CaGdAlO4 (I4mm); r2SCAN meta-GGA; magnetic moment: 0.0 μB/atom
Zn2(BO3)(OH) (No. 4); r2SCAN meta-GGA; magnetic moment: 0.0 μB/atom